formula; symmetry; theory; energy of formation [eV per atom]
Li2N2O3S3; C2, No. 5; MACE-MPA-0 (machine-learned potential); -0.47
Co6Fe4MnNi5; Fmmm, No. 69; PBE; -0.01